{"formula": "Si dangling bond (backed by two Si and one Ge) with N in place of the Si near the interface of SiO2 on Si0.5Ge0.5(001) strained to Si", "case": "at a depth of 0.8 Å in the Si0.5Ge0.5 from interface 2", "xc": "HISS", "remark": "one site in one model; not checked against measurements", "passivation reaction energy (negative if exothermic) exchanging atoms with N2 molecules and Si (Fermi level at mid-gap of Si0.5Ge0.5) [eV]": 0.07}